Task: estimate the mBJ result for NaMnPO5 (space group P-1).
Answer: calculated band gap 2.32 eV